Simulation summary

At the HSE06 hybrid DFT level, the (010) surface of Pd2B (Pnnm) (10.2 Å film) shows a calculated energy band gap of 0.00 eV.

At the WC level, the (11-20) TiTa2Ru4Al surface (R-3m) (8.7 Å thick film) shows a workfunction of 4.38 eV.